DFT results

We ran DFT (r2SCAN) on MnCo4Pd4 [I4/mmm, tetragonal] (at the lattice parameters of MnCo4Ni4) and found that its single-crystal elastic constant C13 is 367.8 GPa, its single-crystal elastic constant C33 is 488.2 GPa, its single-crystal elastic constant C44 is 201.3 GPa, its max. atomic spin moment ms is 3.566 μ_B, its ν_VRH is 0.360 and its longitudinal sound speed in the polycrystalline material is 6.981 km s⁻¹.